YbZn11 (I41/amd), In substituting for Zn (site 1 of 3), 1 in 22
functional: PET-OMat-S (machine-learned potential)
ΔE_sub: 0.5 eV

orthorhombic intermetallic La2Au3Cu (Pmm2, no. 25), Ni_Au (next to 3 Au), 1/12 substitution
functional: r2SCAN+rVV10
ΔE_sub: 1.1 eV

monoclinic cadmium tin mercury telluride Cd3Sn4HgTe8 (C2/m, no. 12), Pb_Sn (site 1 of 2), 1/8 substitution
functional: LDA
remark: doubtful: it includes the strain energy of another functional's geometry
ΔE_sub: -0.1 eV

orthorhombic vanadium chromium boride VCrB2 (Amm2, no. 38), W_V, 1/7 substitution
functional: rev-vdW-DF2
remark: doubtful: it includes the strain energy of another functional's geometry
ΔE_sub: 1.0 eV

Mg2Mo3O8 (P63mc), Ag substituting for Mg (6-fold site), 1 in 4
functional: r²SCAN
remark: doubtful: a label or description may not fit the structure that was computed
ΔE_sub: 5.8 eV

tetragonal ScOF (P41212, no. 92), Se_O, 1/16 substitution
functional: GAM
remark: doubtful: it includes the strain energy of another functional's geometry
ΔE_sub: 5.1 eV

Pb6S4SeTe (Cm), Br substituting for S (site 4 of 4), 1 in 12
functional: HSE
remark: doubtful: it includes the strain energy of another functional's geometry
ΔE_sub: 0.1 eV

orthorhombic Cu3AsS4 (Pmn21, no. 31), Sb_S (site 2 of 3), 1/16 substitution
functional: r²SCAN
ΔE_sub: 1.8 eV

tetragonal intermetallic Pd9AgSn2 (P4/mmm, no. 123), Cu_Pd (site 2 of 4), 1/18 substitution
functional: mBEEF
remark: doubtful: it includes the strain energy of another functional's geometry
ΔE_sub: 0.1 eV

B11 TiAu (P4/nmm, no. 129), Re_Au, 1/16 substitution
functional: r²SCAN
ΔE_sub: 1.7 eV

LN-type ZnTiO3, Na_Zn, 1/8 substitution
functional: r²SCAN
ΔE_sub: 1.4 eV

rhombohedral intermetallic TiCoPtAl (R3m, no. 160), Sc_Ti, 1/8 substitution
functional: SevenNet-l3i5 (machine-learned potential)
ΔE_sub: -0.2 eV

Cr3Si-type Nb3Si, Ta_Nb, 1/24 substitution
functional: r²SCAN
ΔE_sub: 0.1 eV

monoclinic silver chromium titanium sulfide AgCrTiS4 (P2/m, no. 10), Cd_Ag (site 1 of 2), 1/4 substitution
functional: GGA-PBEsol
ΔE_sub: -0.6 eV

cubic AgBC4N4 (P-43m, no. 215), Sb_B, 1/4 substitution
functional: r²SCAN
ΔE_sub: 3.7 eV

triclinic Sn4Si4C5Ge3 (P1, no. 1), Fe_Si (site 2 of 4), 1/8 substitution
functional: HSE
remark: doubtful: it includes the strain energy of another functional's geometry
ΔE_sub: 0.9 eV

C11b MoGe2, Zn_Ge, 1/18 substitution
functional: r2SCAN+rVV10
ΔE_sub: 0.4 eV

KAs2 (C2/m), Sr substituting for K, 1 in 12
functional: SOGGA
remark: doubtful: it includes the strain energy of another functional's geometry
ΔE_sub: -0.2 eV

W4MoN5 (P-6m2), Ta substituting for W (site 1 of 2), 1 in 16
functional: GGA-PBEsol
ΔE_sub: -2.2 eV

orthorhombic intermetallic TiTaPtAl3 (Amm2, no. 38), Ni_Pt, 1/6 substitution
functional: r2SCAN+rVV10
ΔE_sub: 1.2 eV

monoclinic K2Cd2STe2 (C2/m, no. 12), Se_S, 1/4 substitution
functional: PET-MAD-S 1.6 (machine-learned potential)
ΔE_sub: 0.2 eV

BaZn3P3 (Pm-3n), In substituting for Zn, 1 in 12
functional: BEEF-vdW
remark: doubtful: it includes the strain energy of another functional's geometry
ΔE_sub: 0.3 eV

rhombohedral calcium lanthanum tantalum oxide Ca2LaTaO6 (R-3, no. 148), Zr_Ta, 1/7 substitution
functional: r2SCAN+D3(BJ)-ATM
ΔE_sub: 1.9 eV

cubic intermetallic IrCuAl2 (Fm-3m, no. 225), Ga_Al, 1/16 substitution
functional: r²SCAN
ΔE_sub: 0.9 eV

monoclinic hafnium ruthenium silicide Hf2RuSi2 (C2/m, no. 12), Co_Ru, 1/6 substitution
functional: HSE
ΔE_sub: 1.2 eV

tetragonal gallium aluminum phosphide GaAl7P8 (P-42m, no. 111), Hg_Al (site 2 of 4), 1/14 substitution
functional: MACE-MPA-0 (machine-learned potential)
ΔE_sub: 1.8 eV

monoclinic Ga3PAsSb (Pm, no. 6), Sn_Ga (site 6 of 6), 1/12 substitution
functional: MS2
remark: doubtful: it includes the strain energy of another functional's geometry
ΔE_sub: 1.3 eV

orthorhombic intermetallic Zr2Zn3Al3 (Pmmm, no. 47), Hf_Zr, 1/8 substitution
functional: r2SCAN+SOC
remark: doubtful: it includes the strain energy of another functional's geometry
ΔE_sub: 0.4 eV

G-phase MnAl12, Co_Mn, 1/4 substitution
functional: vdW-DF2
ΔE_sub: 0.1 eV

cubic calcium magnesium oxide Ca6Mg2O (Fm-3m, no. 225), Cl_O, 1/4 substitution
functional: r²SCAN
ΔE_sub: 2.7 eV

half-Heusler ZrNiGe (F-43m, no. 216), P_Ge, 1/8 substitution
functional: GGA-PBEsol
ΔE_sub: -0.2 eV

rhombohedral Al3B2P5 (R3m, no. 160), Pb_Al (site 2 of 3), 1/9 substitution
functional: PET-OMAD-S (machine-learned potential)
ΔE_sub: 2.6 eV